First-principles data

AlGa₃O₆ [#148], neutral O monovacancy, 18f site at (0.0, 0.3, 0.38), O-rich conditions by r2SCAN -> formation energy of the unrelaxed defect 5.96 eV, change in total magnetic moment 0.0 Bohr magnetons
AgMg₂Sr [#63], neutral Ag monovacancy, Ag-rich limit by r2SCAN -> formation energy of the unrelaxed defect 1.12 eV, change in total magnetic moment 0.0 Bohr magnetons